DFT results

Within DFT (r2SCAN), the Cl_O defect (site 1 of 2) in Rh2O3(II)-type In2O3 (1 out of 24) is found to have a computed widest band gap in the vicinity of the Fermi level of 1.399 eV and a computed ε(lowest unoccupied) − ε(highest occupied) of 0.000 eV. Experimentally, undoped In2O3 (Ia-3) has a band gap of 2.62 eV (single crystal, indirect forbidden, optical absorption).

Within DFT (PBEsol), the (001) CrB-type CaSi surface in Cmcm, orthorhombic (9.7 Å thick layer) is found to have a workfunction of 3.4 eV.

Within MS2, a sheet of VReSe2S2 (remark: doubtful) is found to have an ionization energy of 5.5 eV.

the (001) LiNbO3 surface in C2/c, monoclinic (4.9 Å thick layer) was studied in DFT (PBEsol), where its avg. NN distance rNN equals 1.852 angstrom, its slab thickness between the outermost nuclei equals 3.221 angstrom and its min. internuclear distance equals 1.784 angstrom.

A sheet of SnSO4 in Pnma (1 layer) was studied in rev-vdW-DF2, where its computed band-gap energy equals 4.4 eV.

Within DFT (PBEsol), the (11-20) Hf3ZrN4 surface in R-3m, rhombohedral (8.0 Å thick layer) is found to have a γ_surf of 3.0 J/m^2.

A sheet of SnSTe in P3m1 (3 layers) was studied in WC, where its electronic DOS in a window of about ±0.2 eV centered on the Fermi energy equals 0.343 states/eV per atom.

tetragonal rutile VO2 was studied in DFT (PBE), where its formation energy equals -2.4 eV atom⁻¹. Experimentally, VO2 (P42/mnm) has a formation enthalpy of -713 kJ/mol (tetragonal).